With PET-MAD-S 1.6 (machine-learned potential), we obtain for ZrTiN2 in R-3m a mean atomic volume of 11 Å^3/atom.